rhombohedral Ti₁₂Zr₆O in #166 by HSE06 hybrid DFT -> calculated band gap 0.0 eV
Ag8Zn2Ga in C2/m by HSEsol -> calculated band gap 0.0 eV
cubic SnCoRhTi(110) surface in #216, 4.4 Å thin film by DFT (PBEsol) (remark: not the ground state) -> calculated band gap 0.0 eV
imiterite HgAg₂S₂ by mTASK -> calculated band gap 1.5 eV
trigonal Hf₃ScC₂S₂ in #156 by DFT (PBEsol) -> calculated band gap 0.0 eV
RuO2 in C2/m, (100) surface, 20.7 Å film by HSE06 hybrid DFT -> calculated band gap 0.0 eV; vs lab value: bulk RuO2 (rutile, P42/mnm): band gap 0 eV (metallic, no gap)
NbW2Mo4 in Fmmm, (110) surface, 3.9 Å film by DFT-LDA -> calculated band gap 0.0 eV
hexagonal ZnSc₆Te₂(10-10) surface in #189, 13.3 Å thin film by HISS -> calculated band gap 0.0 eV